Computed values

## Sr<sub>2</sub>BO<sub>3</sub>Br (P-3m1)
r2SCAN shifted to the HSE06 gap results
refractive index in the long-wavelength limit: 1.71
optical dielectric constant: 2.93
refractive index at a wavelength of 589 nm: 1.73
birefringence in the long-wavelength limit: 0.020
birefringence at 589 nm: 0.022
Abbe number V<sub>d</sub>: 50

## U<sub>2</sub>YBa<sub>3</sub>O<sub>9</sub> (Cm)
r2SCAN+U results
electron density-of-states effective mass: 11 mₑ
effective conduction band density of states (300 K): 9.7e+20 per cm³
spacing of the two lowest conduction bands in the spin channel of the CBM: 0.00 eV
hole mass: 23 mₑ
m<sub>dh</sub>*: 13 mₑ
N<sub>V</sub> (300 K): 1.1e+21 per cm³

## NpAuKSe<sub>3</sub> (Cmcm)
r2SCAN+rVV10 results
hole effective mass along [100]: 0.46 mₑ
effective mass of holes in the c direction: 1.5 mₑ
b-axis hole effective mass: 30 mₑ

## ZnIrZr<sub>6</sub> (R-3)
DFT (r2SCAN) results
mean interband ε″ (800–2500 nm): 53

## Cu3CoCl2F6 (C2/m)
r2SCAN+U results
first-neighbor distance r(Cu–F): 1.93 Å
first-neighbor distance r(Co–F): 2.06 Å
first-neighbor distance r(Cu–Cl): 2.23 Å

## Mn<sub>5</sub>V<sub>4</sub>Ta (P4/mmm)
DFT (r2SCAN) results
Ta-site V<sub>zz</sub>: -3.19 ×10²¹ V/m²
(V<sub>xx</sub> − V<sub>yy</sub>)/V<sub>zz</sub> at the Ta site: 0.00
magnitude of the Ta quadrupole coupling constant: 244 MHz
highest zero-field quadrupole resonance frequency of the Ta nuclei: 52.3 MHz

## TcHfBa<sub>2</sub>O<sub>6</sub> (Fm-3m)
DFT (r2SCAN) results
energy above the ground-state hull: 0.0 meV atom⁻¹
crystal binding energy relative to isolated atoms: 6.41 eV/atom
mass per unit volume: 7.76 g/cm3
formation enthalpy with spin-orbit coupling: -3.035 eV/atom

## AlSc<sub>6</sub>Sb<sub>2</sub> (P-62m)
DFT (r2SCAN) results
bare Drude plasma energy: 1.68 eV
lowest bare plasma energy over all polarisations: 1.44 eV
energy of the lowest-lying plasmon: 14.65 eV
Q<sub>LSP</sub> (−ε′/ε″) at 633 nm: 0.03
solar absorptance of an opaque sample: 54 %
VLT (10 nm film): 37 %

## CdRb<sub>3</sub>H<sub>5</sub> (I4/mcm)
r2SCAN shifted to the HSE06 gap results
refractive index in the long-wavelength limit: 1.70
optical dielectric constant: 2.89
refractive index at a wavelength of 589 nm: 1.75
birefringence in the long-wavelength limit: 0.020
birefringence at 589 nm: 0.024
Abbe number V<sub>d</sub>: 22

## Na<sub>8</sub>OBr<sub>3</sub>Cl<sub>3</sub> (R-3m)
r2SCAN+rVV10 shifted to the HSE06 gap results
refractive index perpendicular to the c axis at 589 nm: 1.59
RI at 589 nm (along c): 1.60

## Heusler Co2FeSn (Fm-3m)
DFT (r2SCAN) results
relative change in magnetic moment per unit volumetric strain, (dM/M)/(dV/V): 0.26
inverse volume compressibility: 180 GPa

## MgCl<sub>2</sub>·12H<sub>2</sub>O (P2<sub>1</sub>/c)
r2SCAN+rVV10 results
ΔE(VB1–VB2): 0.00 eV

## WFeSi (F-43m)
DFT (r2SCAN) results
shear modulus G: 136 GPa
E-modulus: 347 GPa
Poisson coefficient: 0.27
mass per unit volume: 10.6 g/cm3
inverse volume compressibility: 251 GPa
universal anisotropy index A^U: 0.01

## Li6MoN4 (P42/nmc)
DFT (r2SCAN) results
band-gap shift per unit pressure: 25.5 meV/GPa
theoretical band gap volume deformation potential: -2.26 eV
theoretical direct-gap volume deformation potential a<sub>V</sub>: -2.21 eV
inverse volume compressibility: 88.8 GPa

## LiGd2RhO6 (P21/c)
DFT (r2SCAN) results
cell volume per atom: 11.4 Å3/atom

## CsIF<sub>4</sub> (I4/mcm)
hybrid DFT (HSE06) results
theoretical E<sub>g</sub>^dir: 4.73 eV
theoretical E<sub>g</sub>^SOC: 4.63 eV
theoretical minimum vertical band gap in the presence of SOC: 4.68 eV

## C10H16CdN6NiO2 (C2/c)
r2SCAN+rVV10 results
O-site V<sub>zz</sub>: -19.1 ×10²¹ V/m²
(V<sub>xx</sub> − V<sub>yy</sub>)/V<sub>zz</sub> at the O site: 0.86
magnitude of the O quadrupole coupling constant: 11.8 MHz
highest zero-field quadrupole resonance frequency of the O nuclei: 3.21 MHz

## Fe<sub>2</sub>LaSi (R-3m)
DFT (r2SCAN) results
intraband plasma frequency: 3.59 eV
v<sub>F</sub>,rms: 4.69 ×10⁵ m/s
ρ<sub>0</sub> × λ: 20.4 ×10⁻¹⁶ Ω m²
lowest plasma frequency ω<sub>p</sub>: 1.15 eV
plasma frequency along the direction where it is highest: 4.32 eV
ρλ along the most favorable axis: 14.5 ×10⁻¹⁶ Ω m²

## MgCeS<sub>3</sub> (P2<sub>1</sub>/m)
DFT (r2SCAN) results
conduction-band effective mass along b: 40 mₑ

## CsTl2SrCl5 (Immm)
r2SCAN shifted to the HSE06 gap+SOC results
refractive index in the long-wavelength limit: 1.78
optical dielectric constant: 3.16
refractive index at a wavelength of 589 nm: 1.82
birefringence in the long-wavelength limit: 0.066
birefringence at 589 nm: 0.074
Abbe number V<sub>d</sub>: 25

## Au<sub>3</sub>Mn (Pmmn)
DFT (r2SCAN) results
mean Bader charge on manganese atoms: 1.09 e
mean Bader charge on gold atoms: -0.36 e

## La5Al2Ge (I4/mcm)
DFT (r2SCAN) results
stiffness coefficient c<sub>11</sub>: 86.8 GPa
stiffness coefficient c<sub>12</sub>: 22.1 GPa
stiffness coefficient c<sub>13</sub>: 36.4 GPa
stiffness coefficient c<sub>33</sub>: 56.1 GPa
stiffness coefficient c<sub>44</sub>: 26.2 GPa
stiffness coefficient c<sub>66</sub>: 28.0 GPa

## beta-tricalcium dinitride
r2SCAN shifted to the HSE06 gap results
refractive index perpendicular to the c axis at 589 nm: 2.54
RI at 589 nm (along c): 3.02

## B4 Ho2 Ni1 O10 (P21/c, No. 14)
hybrid DFT (HSE06) results
remark: 4f levels left out
theoretical E<sub>g</sub>^dir: 5.68 eV

## WFeMg<sub>2</sub>O<sub>6</sub> (P2<sub>1</sub>/c)
hybrid DFT (HSE06) results
theoretical E<sub>g</sub>^dir: 2.34 eV
theoretical E<sub>g</sub>^SOC: 2.27 eV

## MgCuBa<sub>2</sub>Sb<sub>2</sub>F<sub>14</sub> (P-1)
DFT (r2SCAN) results
Cu spin moment magnitude (with SOC): 0.76 Bohr magnetons
total spin moment M<sub>spin</sub> with spin–orbit coupling (SOC): 1.00 μB per formula unit

## AgGdGe (P-62m)
DFT (r2SCAN) results
Gd 5d orbital occupancy per atom: 2.2
occupied Gd 5d band center relative to the Fermi level: -2.52 eV
Gd 4f orbital occupancy per atom: 7.0
occupied Gd 4f band center relative to the Fermi level: -5.50 eV
Ag 4d orbital occupancy per atom: 9.7
occupied Ag 4d band center relative to the Fermi level: -5.13 eV

## TlKSiTe<sub>2</sub>Se (C2/m)
r2SCAN+rVV10 results
Si-site V<sub>zz</sub>: -1.72 ×10²¹ V/m²
(V<sub>xx</sub> − V<sub>yy</sub>)/V<sub>zz</sub> at the Si site: 0.88
Se-site V<sub>zz</sub>: 24.6 ×10²¹ V/m²
(V<sub>xx</sub> − V<sub>yy</sub>)/V<sub>zz</sub> at the Se site: 0.05

## CoSr<sub>3</sub>Sb<sub>2</sub>O<sub>9</sub> (C2/m)
hybrid DFT (HSE06) results
maximum absolute local magnetic moment on Co (atomic-sphere integration): 2.62 Bohr magnetons

## SrCaPdPt (Amm2)
DFT (r2SCAN) results
cell volume per atom: 24.8 Å3/atom

## GaZn<sub>7</sub>Y<sub>2</sub> (P-4m2)
DFT (r2SCAN) results
N_4d(E<sub>F</sub>) of Y in states/(eV·Y atom): 1.21
N_3d(E<sub>F</sub>) of Zn in states/(eV·Zn atom): 0.013
N_4s(E<sub>F</sub>) of Ga in states/(eV·Ga atom): 0.030
N_4p(E<sub>F</sub>) of Ga in states/(eV·Ga atom): 0.33

## TiTaNb6 (Amm2)
DFT (r2SCAN) results
stiffness coefficient c<sub>11</sub>: 211 GPa
stiffness coefficient c<sub>12</sub>: 141 GPa
stiffness coefficient c<sub>13</sub>: 157 GPa
stiffness coefficient c<sub>22</sub>: 239 GPa
stiffness coefficient c<sub>23</sub>: 127 GPa
stiffness coefficient c<sub>33</sub>: 210 GPa